First-principles data

Hf₃S₄SeTe (Cm, monoclinic), freestanding sheet, 2 layers
functional: HSE12s
theoretical band-gap energy: 0.7 eV